Computed values

* Na2Si6O13 (P21/c): r²SCAN 5 nm particle formation energy -2.772 eV/atom
* K2MgSnS4 (I-42m): r²SCAN+rVV10 5 nm particle formation energy -1.164 eV/atom